{"formula": "Cd3 Hg1 Te4", "sg": "No. 38", "case": "Ag dopant on a Hg site (AgHg), substituted fraction x = 1/4", "xc": "DFT-LDA", "remark": "doubtful: it includes the strain energy of another functional's geometry", "substitutional energy [eV]": 0.6}
{"formula": "Al2TeSSe", "sg": "Cc", "xc": "rSCAN", "theoretical band gap Eg [eV]": 2.9}
{"formula": "Hg1 S1 Se1 Zn1", "sg": "No. 8", "case": "neutral antisite S on the Se sublattice (SSe) (site 3 of 3), 48-atom supercell, referenced to the pure elements", "xc": "r2SCAN meta-GGA", "energy of formation [eV]": -0.2}
{"formula": "FePd2O6", "case": "neutral Fe vacancy in a sheet, 36-atom cell", "xc": "DFT-LDA", "density of electronic states g(E) within roughly 0.4 eV on either side of the Fermi level [states/eV per atom]": 0.517, "spin polarisation in the vicinity of the Fermi level [%]": -66.77, "total spin moment ms of the cell [μ_B]": 10.19, "maximum local spin moment [μ_B]": 1.974}
{"formula": "Cu1 Pt2", "case": "(001)-oriented film, approx. thickness 11 Å, Ni instead of the outermost Pt", "xc": "DFT-LDA", "theoretical band gap Eg [eV]": 0.0}
{"formula": "Ge1 Ir1 Sr2", "sg": "No. 38", "xc": "r2SCAN meta-GGA", "density of electronic states g(E) within roughly 0.2 eV on either side of the Fermi level [states/eV per atom]": 0.487, "average band velocity magnitude at EF [10⁵ m/s]": 4.638}
{"formula": "Mo2 Ti3(0001) surface", "sg": "No. 166", "case": "9.1 Å thick layer", "xc": "r2SCAN+SOC", "density of electronic states g(E) within roughly 0.2 eV on either side of the Fermi level [states/eV per atom]": 1.271}
{"formula": "C3 Si1 Ta2 W2(010) surface", "sg": "No. 12", "case": "4.6 Å thick layer", "xc": "r2SCAN meta-GGA", "density of electronic states g(E) within roughly 0.2 eV on either side of the Fermi level [states/eV per atom]": 0.429}
{"formula": "Fe3 In1 Pb1 Sn1", "sg": "No. 38", "xc": "HSE06 hybrid DFT", "theoretical band gap Eg [eV]": 0.0}
{"formula": "Ge2 N4 Sn1", "sg": "No. 227", "xc": "DFT (PBEsol)", "average ε∞": 7.576, "mean long-wavelength refractive index": 2.752, "optical anisotropy Δn (ne − no)": 0.000}
{"formula": "Ag1 Cl1 Cs2", "sg": "No. 63", "xc": "DFT (PBEsol)", "frequency of the lowest Γ-point optical mode (negative values denote imaginary frequencies) [cm^-1]": 17.21}
{"formula": "Al3 In1 Mg2 O8", "sg": "No. 12", "case": "neutral Mg vacancy (VMg), 28-atom simulation cell", "xc": "CAM-B3LYP", "theoretical gap between the highest occupied and lowest unoccupied levels [eV]": 4.390, "total spin moment ms of the cell [μ_B]": 2, "maximum local spin moment [μ_B]": 0.518}
{"formula": "FeCo2Ni", "sg": "R3m", "case": "(11-20) surface, 4.9 Å film", "xc": "EAM (force field)", "surface energy σ [J/m²]": 2.1}
{"formula": "Br6 Cd1 Mn2", "sg": "No. 12", "xc": "r2SCAN+rVV10", "net spin moment [μB/atom]": 1.1}
{"formula": "S6 Sn2 Te1", "sg": "No. 162", "case": "2D form, 4 ML", "xc": "r2SCAN+D3(BJ)", "remark": "doubtful: the cell may not be fully relaxed", "ionisation energy [eV]": 6.1}
{"formula": "CdHg3Zn2S6", "sg": "P3m1", "case": "B substituting for Zn (site 2 of 2), 1 in 6", "xc": "WC", "remark": "doubtful: it includes the strain energy of another functional's geometry", "substitutional energy [eV]": 2.7}
{"formula": "Mg4Sc4Sn4PN11", "sg": "P1", "case": "close pair", "xc": "r2SCAN+D3(BJ)", "remark": "doubtful: the reference from which the result counts may be unsound", "pair interaction energy (negative = attractive) [eV]": 0.149}
{"formula": "Ge1 Si1", "sg": "No. 59", "case": "neutral interstitial Li atom (Liᵢ), Ge-rich limit, 32-atom supercell", "xc": "DFT (PBEsol)", "energy of formation [eV]": 0.0}
{"formula": "Mg2 O5 Zn3", "sg": "No. 8", "xc": "r2SCAN meta-GGA", "a-axis length [Å]": 5.561, "b-axis lattice constant [Å]": 16.16, "unit-cell parameter c [Å]": 3.237}
{"formula": "Al2PN", "sg": "Cm", "case": "(010) surface, 5.2 Å film", "xc": "PBEsol+D3", "electron affinity χ [eV]": 3.8}
{"formula": "Al4 Fe1 Mn8 V3", "sg": "No. 221", "xc": "vdW-DF-cx", "remark": "doubtful", "net spin moment [μB/atom]": 0.6}
{"formula": "Al5 As3 Sb2", "sg": "No. 44", "xc": "DFT (PBEsol)", "formation enthalpy [eV/atom]": -0.3}
{"formula": "Rh1 Zn15", "sg": "No. 149", "case": "neutral interstitial C atom (Cᵢ), 48-atom simulation cell", "xc": "DFT (PBEsol)", "density of electronic states g(E) within roughly 0.4 eV on either side of the Fermi level [states/eV per atom]": 0.244}
{"formula": "Ba1 O8 S2 V1", "sg": "No. 148", "case": "Cr dopant on a vanadium site (Cr_V), substituted fraction x = 1/4", "xc": "DD-RSH-CAM", "theoretical gap between the highest occupied and lowest unoccupied levels [eV]": 7.428, "total spin moment ms of the cell [μ_B]": 13, "maximum local spin moment [μ_B]": 3.488}
{"formula": "SrBi2O6", "sg": "P-31m", "case": "S substituting for O, 1 in 18", "xc": "r2SCAN+D3(BJ)", "substitutional energy [eV]": 1.9}
{"formula": "Hf1 N1 Sn1 Zr1", "sg": "No. 187", "case": "neutral antisite Zr on the Hf sublattice (ZrHf), 32-atom supercell, referenced to the pure elements", "xc": "SG4", "remark": "doubtful: it includes the strain energy of another functional's geometry", "energy of formation [eV]": -0.2}
{"formula": "Cl2 H1 Rb3(112̄0) surface", "sg": "No. 164", "case": "9.0 Å thick layer", "xc": "mBEEF", "ionisation energy [eV]": 4.1}
{"formula": "Si1 Ta1 W1", "sg": "No. 62", "case": "Mo dopant on a Ta site (MoTa), substituted fraction x = 1/8", "xc": "MACE-MPA-0 (machine-learned potential)", "substitutional energy [eV]": 0.8}
{"formula": "Mg1 Rb2 Se4 Zn2", "sg": "No. 12", "case": "Cu dopant on a Mg site (CuMg), substituted fraction x = 1/4", "xc": "HSE06 hybrid DFT", "theoretical largest spacing between adjacent energy levels near the Fermi level [eV]": 1.433, "theoretical gap between the highest occupied and lowest unoccupied levels [eV]": 1.433, "total spin moment ms of the cell [μ_B]": 1, "maximum local spin moment [μ_B]": 0.393}
{"formula": "TiIrAl2", "sg": "I-4m2", "case": "(100) surface, 9.7 Å film", "xc": "HSE06 hybrid DFT", "density of electronic states g(E) within roughly 0.2 eV on either side of the Fermi level [states/eV per atom]": 0.438}
{"formula": "Ni5 Pt6 Si1(010) surface", "sg": "No. 65", "case": "11.5 Å thick layer", "xc": "DFT-LDA", "work function φ [eV]": 5.4}
{"formula": "Cl1 Cu6 In1 O8", "sg": "No. 225", "case": "neutral Cu vacancy (VCu), 32-atom supercell, referenced to the pure elements", "xc": "DFT (PBEsol)", "energy of formation [eV]": 2.5}